Simulation summary

formula  space group  theory  result
ZrAuZn4  P6/mmm  r²SCAN  CIE L* 77; redness (a*) -1; CIE 1976 b* coordinate 10; C* value in CIELAB color space 10
intermetallic MgZr5Ru6  Immm  r²SCAN  reflectivity (450 nm) 49 %; reflectivity (550 nm) 47 %; reflectivity (633 nm) 51 %; reflectivity (650 nm) 51 %